DFT-r2SCAN run on amorphous InGaZnO4 with a low mass density of 5.53 g cm⁻³, Ga atom (neighbours O at 1.83, 1.83 and 1.88 Å; nearest metal Ga at 2.64 Å; 4.57 Å from the defect) with the most spin in its sphere at an O vacancy holding one H (charge 0; as H on metal; the missing O was bonded to 1 In and 2 Ga; nearest metals Ga at 1.6 Å, In at 2.1 Å, Ga at 2.4 Å, In at 3.5 Å and Zn at 3.5 Å) (remark: a learned potential made the glass; this form is never the stable one in HSE06) finished: net s spin on the atom (in its PAW sphere) = 0.069 electrons, net p spin on the atom (in its PAW sphere) = 0.091 electrons, net d spin on the atom (in its PAW sphere) = 0.010 electrons
HSE06-D3(BJ)//r2SCAN+rVV10 with a ωB97M-V cluster correction run on H-covered Si(001)-(2×1) having one C atom as the nearest non-bonded neighbour of the reaction site among equivalent top-layer sites, reaction H* + H* → H2(g) (recombinative desorption) at the two atoms of one dimer (Si-H and Si-H), 2.36 nm² supercell (remark: not checked against measurements) finished: reaction energy (to the separated products) = 2.28 eV, reaction energy (to the adsorbed products, before desorption) = 2.22 eV, desorption energy of the gaseous product = 0.06 eV
HISS run on substitutional N at the O site in a-InGaZnO with In:Ga:Zn = 1:3:2, O site with nearest neighbors before doping at 1.86, 1.87, 2.19 Å (Ga) and 2.30 Å (In), EC − EF = 0, energies referred to ½N2 and ½O2 (remark: a learned potential made the glass; not checked against measurements, and a related check on crystals missed; a single hole may be bound too weakly; one site in one model) finished: formation energy (charge 0) = 5.08 eV
DFT-r2SCAN run on amorphous In-Ga-Zn-O (In:Ga:Zn = 3:1:2), O atom (bonded to 3 In and 1 Zn; 2.66 Å from the defect) at an O vacancy (charge +2; the missing O was bonded to 3 In and 1 Ga; nearest metals Ga at 2.2 Å, In at 2.3 Å, In at 2.4 Å, In at 2.5 Å and Zn at 3.2 Å) (remark: such values missed their lab check; a learned potential made the glass) finished: quadrupole coupling C_Q of ¹⁷O = -1.79 MHz, field-gradient asymmetry η = 0.66